The reaction O-H* + Ru(EtCp)2 → O-Ru(EtCp)* + EtCpH (Ru(EtCp)2 = bis(ethylcyclopentadienyl)ruthenium) at a full inhibitor layer of 1,3-dimethylimidazol-2-ylidene (bound by IMe + H* → C5H9N2*; 0.7 per nm²) on a-SiO2 with a surface OH coverage of 4.1 per nm² (in-plane cell area 1.45 nm², pressure of the gas 10 Pa) was studied in transition-state theory on optB88-vdW//r²SCAN+rVV10 (remark: not checked against measurements; one patch of a glass that a learned potential made; the slab has a lower form; with estimated vibrations), where its 250 °C desorption rate constant of the gaseous product, as log10(k/s⁻¹) equals 3.7.